Simulation summary

We ran PBEsol on wurtsalt ZrZnN2 (P3m1) and found that its mean electronic dielectric constant ε∞ is 8.906, its mean long-wavelength refractive index is 2.984 and its birefringence (ne − no) is -0.310.